First-principles data

* HfSi4C5 in Cm: DFT (PBEsol) average Hf-site bond length (4 nearest neighbors) 2.340 Å
* HfSiC2 in Cm: DFT (r2SCAN) average Hf-site bond length (4 nearest neighbors) 2.155 Å